{"compound": "ZnPdNiMg", "space_group": "F-43m", "method": "r²SCAN", "magnetisation μ0M [T]": 0.054, "spin polarization ratio at the Fermi level [%]": -7}
{"compound": "Ir6RuFe5", "space_group": "Immm", "method": "r²SCAN", "magnetisation μ0M [T]": 0.12, "spin polarization ratio at the Fermi level [%]": 4}
{"compound": "PtPd14Te", "space_group": "Amm2", "method": "r²SCAN", "magnetisation μ0M [T]": 0.17, "spin polarization ratio at the Fermi level [%]": -50}
{"compound": "AgMn2I6", "space_group": "P-31m", "method": "r2SCAN+U+rVV10", "magnetisation μ0M [T]": 0.35, "spin polarization ratio at the Fermi level [%]": 100}
{"compound": "Fe2Na3Cl8", "space_group": "C2/m", "method": "r2SCAN+U+rVV10", "magnetisation μ0M [T]": 0.33, "spin polarization ratio at the Fermi level [%]": -100}
{"compound": "MoNbTi2", "space_group": "F-43m", "method": "r²SCAN", "magnetisation μ0M [T]": 0.39, "spin polarization ratio at the Fermi level [%]": 31}
{"compound": "MnTiP2O8", "space_group": "R3", "method": "r2SCAN+U", "magnetisation μ0M [T]": 0.13}
{"compound": "Sr4FePtO8", "space_group": "Cmmm", "method": "r2SCAN+U", "magnetisation μ0M [T]": 0.30, "spin polarization ratio at the Fermi level [%]": -26}